DFT results

r2SCAN+rVV10 run on BaCa6Mg3Sn2Si6O24 (P-3) finished: average volume per atom = 12.1 Å3/atom